Simulation summary

A Zn atom (bonded to 4 O; 2.83 Å from the defect) at an O vacancy holding one H (charge +1; as H on metal; the missing O was bonded to 2 In and 2 Zn; nearest metals In at 1.9 Å, In at 2.4 Å, Zn at 2.8 Å, Zn at 2.8 Å and Zn at 3.0 Å) in a-InGaZnO4 (cooling rate 270 K/ps) was studied in LAK on r²SCAN geometries (remark: such values missed their lab check; a learned potential made the glass; the sign means little, as η is near 1), where its ⁶⁷Zn quadrupolar coupling constant C_Q equals 8.7 MHz.

A Zn atom (bonded to 5 O; to 6 O without the defect; 3.84 Å from the defect) at an O vacancy holding one H (charge +1; as H on metal; the missing O was bonded to 4 In; nearest metals In at 2.0 Å, In at 2.3 Å, In at 2.6 Å, In at 2.6 Å and In at 3.5 Å) in amorphous oxide with a metal composition of In:Ga:Zn = 4:1:1 was studied in r²SCAN (remark: such values missed their lab check; a learned potential made the glass), where its ⁶⁷Zn quadrupolar coupling constant C_Q equals 15.2 MHz and its quadrupolar asymmetry equals 0.61.